Computed values

## Au2GaInTe4 in #121
PBEsol results
elastic stiffness constant C44: 23.95 GPa
VRH Poisson's ratio: 0.359
vL (polycrystal): 3.191 km/s
polycrystalline transverse sound velocity: 1.498 km/s
ΘD (elastic): 159.7 K

## Hg3S2Te2Zn in #156, biaxially strained by +1.2% in the (0001) plane
PBEsol results
atomic volume: 28.7 Å³/atom

## SrMg2Cd6 in Immm
MACE-MPA-0 (machine-learned potential) results
bulk modulus K: 32 GPa

## C5H10N2O5 in #15, under an applied pressure of 1.5 GPa
HSE06+D3(BJ) results
conduction-band effective mass: 5.06 m_0

## AgAl6AuTi8 in #139
PBEsol results
average DOS within approximately ±0.4 eV of the Fermi level: 0.907 states/eV per atom

## C6H10O6 in #5, under an applied pressure of 6 GPa
revM06 results
calculated electronic band gap: 7.75 eV

## CuF6Ge in #147
r2SCAN results
remark: doubtful
E_f: -2.12 eV atom⁻¹

## Au2Pb in #227, biaxially strained by -1% in the (001) plane
PBEsol results
remark: without LO-TO splitting
ω_max(Γ): 189 cm⁻¹

## BaFLuTe2 in #123
PBEsol results
elastic stiffness constant C33: 143.8 GPa
elastic stiffness constant C44: 18.42 GPa
VRH Poisson's ratio: 0.261
vL (polycrystal): 3.745 km/s
polycrystalline transverse sound velocity: 2.131 km/s
ΘD (elastic): 227.9 K

## CrCu2ZnN in P4/mmm
PBEsol results
remark: without LO-TO splitting
ω_max(Γ): 610 cm⁻¹

## tantalum diarsenide (TaAs2) in #12, biaxially strained by +2% in the (001) plane
PET-OMat-S+D3(BJ) (machine-learned potential) results
atomic volume: 18.1 Å³/atom

## Cu4SSe3Te4Y4 in #6
PBEsol results
reciprocal of the direction-averaged inverse hole effective mass: 0.322 m_0

## YAuOSe in Cmme
HSE06 results
unit cell dimension a: 5.599 angstrom
cell length b: 5.628 angstrom
c: 9.536 angstrom
density ρ: 8.418 g/cc
mean nearest-neighbour (NN) spacing: 2.385 angstrom

## Bi2Nb3VZr3 in #189
SOGGA results
average DOS within approximately ±0.2 eV of the Fermi level: 1.051 states/eV per atom

## Pt3W in #166
HISS results
bulk modulus K: 299 GPa

## BaAg2AlSe4 in I-42m
vdW-DF-cx results
remark: doubtful: it includes the strain energy of another functional's geometry
E_f: -0.89 eV atom⁻¹

## Ge3NiY2 in #191, biaxially strained by -1.5% in the (11-20) plane
PET-OMat-S (machine-learned potential) results
strain energy per atom: 4.985 meV/atom
average of the two in-plane principal stresses (tension taken as positive): -2.747 GPa

## Ga3BP4 in I-42m, at 12 GPa
M06-SX results
calculated minimum direct band gap: 1.694 eV

## Al2Mn in #123
r2SCAN results
remark: doubtful
elastic stiffness constant C44: 66.67 GPa
VRH Poisson's ratio: 0.187
vL (polycrystal): 7.072 km/s
polycrystalline transverse sound velocity: 4.389 km/s
ΘD (elastic): 568.5 K

## F6IrNaRb in #149
vdW-DF2 results
magnetic moment: 0.11 μB/atom

## Mg4Se5Sn in #166, sheared by +2.25% between the [0001] and [11-20] axes
PBEsol results
calculated minimum direct band gap: 1.285 eV

## BiGaWO6 in P312
LDA results
conduction-band effective mass: 0.64 m_0

## Al8Fe9In4 in #1, biaxially strained by +1.5% in the (100) plane
PBEsol results
average DOS within approximately ±0.4 eV of the Fermi level: 0.627 states/eV per atom
DOS spin polarization near EF: -38.00 %
largest single-site spin moment (m_max): 2.131 μ_B
strain energy per atom: 4.860 meV/atom
average of the two in-plane principal stresses (tension taken as positive): 3.454 GPa

## Ba2NbO6Tl in #148, ε = +1.6% along [0001], all other strain components zero
HSE06 results
mean nearest-neighbour (NN) spacing: 2.174 angstrom
shortest Nb–X distance (X in the first shell): 1.985 angstrom
longest Nb–X distance (X = first-shell neighbor): 1.985 angstrom